DFT (r2SCAN) predicts that P at the (10-12)[1-210] symmetric tilt grain boundary in hcp Ru (substituting for Ru 1.9 Å from the boundary plane, one solute atom per 0.69 nm²) (remark: this method missed its lab check) has a segregation energy relative to a substitutional site in bulk Ru (negative = favorable segregation) of -0.75 eV.